Calculated properties

formula	case	method	remark	migration energy at -2% biaxial strain in the (001) plane [eV]
anatase TiO2	Ru interstitial migration, path: the lowest for long-range travel, charge +4	DFT-r2SCAN	a rival form or path lies close; the supercell may bias an open shell's anisotropy; it may have changed its form; not checked against measurements	0.964